Calculated properties

compound	space group	system	method	volume [Å³ per atom]
Ca2LaInSi	I4mm, tetragonal	-	GGA-PBEsol	28.4
X2-scandium oxyorthosilicate	-	(001) plane strained biaxially by +0.75%	GGA-PBEsol	11.7
NbPd	P4/nmm	-	rev-vdW-DF2	16.6
Ni5In2	Cccm, orthorhombic	-	r²SCAN+rVV10	13.1
Zr2Fe8SiGe3	Amm2, orthorhombic	FM	HSE	14.6
ZnSnGeO5	C2/c, monoclinic	-	GGA-PBEsol	13.1
V4Mo3Ru2	P-3m1	at 8 GPa	PET-OMAD-S (machine-learned potential)	13.3
TiPdNiGa	F-43m	-	vdW-DF3-opt1	13.6
CuIn2BiSe2	I-4m2, tetragonal	-	r²SCAN+SOC	28.9
Zr2VS4Se2	Cm, monoclinic	-	r²SCAN+D3(BJ)	21.7
Au2Cu	Cmcm	-	r²SCAN	15.7
Cd2Be3O5	I-4m2, tetragonal	-	HSE	9.9